Crystal & Space group & System & Method & Remark & Result \\
\hline
sulvanite Cu3NbTe4 & - & - & HSEsol & - & volume per atom 26 Å^3/atom \\
Ru63Sn & Fmm2 & - & r2SCAN & - & enthalpy of formation 0.0 eV atom⁻¹ \\
niobium ditelluride (NbTe2) & P21/m & no spin & r2SCAN+rVV10 & - & enthalpy of formation -0.5 eV atom⁻¹ \\
ZrBi (010) & Cmcm & - & r2SCAN & - & electron work function 4.3 eV \\
ScCoAl (100) & Amm2 & - & r2SCAN & on the Sc side of (100), with the saddle 0.08 eV below the gas & ΔE‡_diss from NH3(g) (r²SCAN) 0.00 eV \\
Cs2Sr3Cl8 & P-1 & no spin & r2SCAN+rVV10 & - & enthalpy of formation -2.7 eV atom⁻¹ \\
Ni2Mn3O8 & C2/m & - & r2SCAN+U+rVV10 & - & largest local moment 2.58 μ_B; magnetization 0.46 T; energy change from FM to the most stable non-FM ordering -56 meV per magnetic atom \\
B19 MoRh (100) & - & sites: 2 & RPA, on RPBE's structures & - & E_ads^RPA(CO) -1.38 eV \\
aluminum tantalate (AlTaO4) & I41md & (100) slab & r2SCAN & - & IP 8.0 eV \\
Al2GeS & Pna21 & - & HSE06 & - & net spin moment 0.0 Bohr magnetons per atom \\
MoIn7Ga8Sb16 & I-42m & - & r2SCAN+rVV10 & - & computed band gap 0.0 eV \\
BaSn2O2(OH)2 (001) & P21/m & - & r2SCAN+rVV10 & - & surface energy σ 0.3 J m-2 \\
ordered HgTe0.8Se0.2 & R3m & - & HSE06 & - & computed band gap 0.0 eV \\
SrNi4As2 & P42/mnm & - & r2SCAN+rVV10 & - & G 62 GPa; modulus of elasticity 160 GPa \\
ZrSn2F8 (001) & C2/m & - & r2SCAN+rVV10 & - & IP 6.4 eV \\
Cu2SiTeS2 & Imm2 & - & HSE06 & - & computed smallest direct gap 1.89 eV; computed fundamental gap including spin–orbit effects 1.54 eV \\
Hf7SiO16 & P1 & La(Hf) & r2SCAN, against HSE06's band edges & - & acceptor level position above E_v 1.53 eV; energy separation between the deepest defect level and the nearest band edge 1.53 eV \\
Ge3Te4 & R-3m & - & r2SCAN+D4 & - & K_0 36 GPa \\
CaPt4Ga2 (101) & P42/mnm & - & PBEsol & - & surface energy σ 1.6 J m-2 \\
Y2Au (210) & Pnma & - & r2SCAN & - & ΔE_ads of undissociated CH4 at the r²SCAN level -0.28 eV \\
C15 CaPt2 & Fd-3m & - & RPBE & −0.57 eV on another face & H adsorption energy (RPBE) -0.89 eV \\
ordered AgCd0.5Zn0.5 (101) & P4/mmm & - & r2SCAN+rVV10 & - & electron work function 4.3 eV \\
Ir3B2 & Fdd2 & - & r2SCAN & - & K_0 296 GPa \\
Th2Pd2In & P4/mbm & - & r2SCAN & - & K_0 107 GPa \\
LiSr2Ga7 & C222 & - & r2SCAN & - & enthalpy of formation -0.5 eV atom⁻¹ \\
BaZn11 & I41/amd & - & r2SCAN & - & energy cost of the most favourable interchange of two atoms of different species 3.42 eV \\
gamma-gallium selenide & - & neutral V(Ga) & r2SCAN+rVV10 & - & change in total cell magnetization due to one vacancy 0.00 μ_B \\
Ag2HgSnTeSe3 & Cm & neutral V(Te), Te-rich & r2SCAN+rVV10 & - & formation energy 1.3 eV \\
CaZrNi2As2 (11-20) & P63/mmc & no spin & r2SCAN+rVV10 & - & electron work function 3.9 eV \\
Sr3Co2O6 (11-20) & R-3c & - & the study of adsorption in HSE06 (starting from r2SCAN's structures) & - & hydrogen adsorption energy calculated with the HSE06 hybrid functional -1.61 eV \\
NaCaYCdF8 (110) & I-4m2 & - & r2SCAN & - & surface energy σ 0.6 J m-2 \\
indium antimonide-IV & Cmcm & - & r2SCAN+rVV10 & - & net spin moment 0.0 Bohr magnetons per atom \\